monoclinic Li2CuSbS4 (space group Pc, no. 7)
functional: r2SCAN
remark: doubtful: it includes the strain energy of another functional's geometry
E_f: -0.8 eV per atom

monoclinic Lu4AlGa3C4 (space group Cm, no. 8)
functional: r²SCAN+SOC
remark: doubtful: it includes the strain energy of another functional's geometry
E_f: -0.5 eV per atom